Task: estimate the HSE06-D3(BJ)//r2SCAN+rVV10 result for the reaction Al(hfac)3* → Al vacancy + Al(hfac)3(g) at a top Al atom (originally bonded to 6 F) on alpha-AlF3 (01-12), 6-fold coordinated site (1.92 nm² cell) (remark: not checked against measurements; a state may be metastable).
Answer: desorption energy of the etch product 2.88 eV

Q: What does rev-vdW-DF2//r2SCAN+rVV10 give for the reaction Hf(CO)2* + 4 F* → Hf vacancy + HfF4(CO)2(g) at a top Hf atom (originally bonded to 6 F; already out on the surface, 6.3 Å from its lattice site) on surface-fluorinated monoclinic HfO2(-111) (F coverage: 18.3 atoms/nm²) (in a rebuilt form of the surface, 1.31 nm² cell) (remark: not checked against measurements; the surface has many rebuilt forms, and lower ones may exist; the surface is metastable, as it has a lower form)?
A: The desorption energy of the etch product is 2.24 eV.

Task: estimate the RPBE//r2SCAN+rVV10 result for the reaction Zr(acnac)3* + F* → ZrF(acnac)3(g) (acnac = 4-iminopent-2-en-2-olate) at the added Zr atom (originally bonded to 6 F) on β-ZrF4(100) with one added ZrF4 unit (1.54 nm² cell) (remark: not checked against measurements; a state may be metastable).
Answer: desorption energy of the etch product 0.13 eV